Simulation summary

platinum tetrafluoride (P2_12_12_1) by r²SCAN => electrons per atom (filled shells, Pt 5d) 7.4, band centre from the valence band top (filled shells, Pt 5d) -3.53 eV, electrons per atom (filled shells, F 2p) 5.5, band centre from the valence band top (filled shells, F 2p) -3.77 eV
RhRu (P-3m1) by r²SCAN => electrons per atom (filled shells, Ru 4d) 7.1, band centre from the Fermi level (filled shells, Ru 4d) -3.50 eV, electrons per atom (filled shells, Rh 4d) 8.1, band centre from the Fermi level (filled shells, Rh 4d) -3.22 eV